compound & case & method & remark & charge on the Sb atom from Hirshfeld population analysis (HPA) [e] & minimum Hirshfeld charge on a single Cl atom [e] & highest q$_{Hirshfeld}$ among the Cl atoms [e] & OtBu Hirshfeld charge [e] & Hirshfeld N$_α$ − N$_β$ for the Sb atom & lowest Hirshfeld spin population among the chlorine atoms \\
\hline
gaseous SbCl2(OtBu)⁺ & doublet, cation of: (tert-butoxo)dichloroantimony & ωB97X-D3(BJ) & the ion is at best metastable & 0.67 & -0.07 & -0.06 & 0.47 & 0.03 & 0.00 \\